DFT results

SiBr4 in P21/c, at 1.5 GPa by PBE0@PBE => theoretical direct band gap 6.226 eV
Mo2AlAgO8 in P2, #3, (001)-plane biaxial strain: -4.5% by PBEsol => theoretical energy gap 0.74 eV
NbTaO5 in Pm, #6, under 12 GPa by PBE => theoretical energy gap 2.80 eV
SnPbMg2Li4 in R-3m, #166, +3% axial strain along [0001] at fixed cross-section by PBE => avg. NN distance r_NN 2.928 angstrom, minimum first-shell coordination distance d_min of Li 2.918 angstrom, maximum first-shell bond length around lithium 3.052 angstrom